Simulation summary

When ZrTi3Se6 (R-3) is calculated with DFT (r2SCAN), the elastic modulus c11 is 104 GPa, the elastic modulus c12 is 24.0 GPa, the elastic modulus c13 is 37.4 GPa, the elastic modulus c33 is 115 GPa, the elastic modulus c44 is 51.1 GPa and the elastic modulus c14 is -0.1 GPa.

We ran r²SCAN+U on Co5O8 (C2) and found that its elastic modulus c11 is 235 GPa, its elastic modulus c12 is 127 GPa, its elastic modulus c13 is 133 GPa, its elastic modulus c22 is 235 GPa, its elastic modulus c23 is 134 GPa and its elastic modulus c33 is 253 GPa.

When cubic perovskite BaRuO3 (Pm-3m) is calculated with DFT (r2SCAN), the elastic modulus c11 is 314 GPa, the elastic modulus c12 is 101 GPa and the elastic modulus c44 is 93.7 GPa.

We ran DFT (r2SCAN) on PdCrO4 (Cmmm) and found that its elastic modulus c11 is 511 GPa, its elastic modulus c12 is 39.2 GPa, its elastic modulus c13 is 153 GPa, its elastic modulus c22 is 489 GPa, its elastic modulus c23 is 202 GPa and its elastic modulus c33 is 466 GPa.

We ran DFT (r2SCAN) on YCoIrGe2 (I-4m2) and found that its elastic modulus c11 is 215 GPa, its elastic modulus c12 is 81.7 GPa, its elastic modulus c13 is 102 GPa, its elastic modulus c33 is 234 GPa, its elastic modulus c44 is 80.9 GPa and its elastic modulus c66 is 85.0 GPa.

When RhSbSe3 (Pnma) is calculated with DFT (r2SCAN), the elastic modulus c11 is 55.5 GPa, the elastic modulus c12 is 34.2 GPa, the elastic modulus c13 is 27.9 GPa, the elastic modulus c22 is 126 GPa, the elastic modulus c23 is 29.1 GPa and the elastic modulus c33 is 65.8 GPa.

When CaCr2HfO6 (R3) is calculated with r²SCAN+U, the elastic modulus c15 is 5.4 GPa.

When MgPd4Zn (C2/m) is calculated with DFT (r2SCAN), the elastic modulus c11 is 189 GPa, the elastic modulus c12 is 135 GPa, the elastic modulus c13 is 117 GPa, the elastic modulus c22 is 196 GPa, the elastic modulus c23 is 100 GPa and the elastic modulus c33 is 211 GPa.